Calculated properties

Q: What does HISS+SOC give for Ti3WSi8 in C222?
A: The electronic DOS in a window of about ±0.4 eV centered on the Fermi energy is 0.252 states/eV per atom.

Task: estimate the r²SCAN+SOC result for C_i^{0} in Nb3Ta2HfN6 in P-6m2, #187 (48-atom simulation cell, with respect to the elemental phases) (remark: doubtful: it includes the strain energy of another functional's geometry).
Answer: formation energy E_f 5.10 eV

Task: estimate the optB88-vdW result for Ag7Pt in Fm-3m, #225.
Answer: electronic DOS in a window of about ±0.4 eV centered on the Fermi energy 0.240 states/eV per atom

Task: estimate the DFT-LDA result for the (110) face of Ru2TaMg in Fm-3m, #225 (thickness t = 6.6 Å).
Answer: theoretical E_gap 0.00 eV

Task: estimate the SevenNet-l3i5 (machine-learned potential) result for a neutral Pb-on-Te antisite (site 2 of 2) in Pb4SeTe3 in Cmmm (32-atom cell, from the pure elements).
Answer: formation energy E_f 1.63 eV

Q: What does WC give for the (110) face of In2Ni2Sr in C2/m, #12 (thickness t = 11.4 Å) (remark: doubtful: it includes the strain energy of another functional's geometry)?
A: The surface energy per unit area is 1.21 J m-2.

Q: What does r²SCAN+rVV10 give for C_O (3-fold site) in M-type TaYO4 (6.25% C substitution)?
A: The total spin magnetic moment of the cell is 2 μB and the largest local magnetic moment (spin contribution) is 1.047 μB.

Q: What does DFT (PBEsol) give for ZrNb2MoN4 in P3m1?
A: The electronic DOS in a window of about ±0.4 eV centered on the Fermi energy is 0.364 states/eV per atom.